DFT results

1. Au/Pd(100) system at a strain of −2%, a growth temperature of 310 K and a deposition flux of 0.2 monolayers/s: VASP (PBE) migration barrier over a descending step 0.488 eV, log10 of the number of islands per cm² 12.80, uncoated seed fraction at a nominal thickness of 1 ML 7.46 %, fraction of atoms that exchange places with seed atoms 0.0 %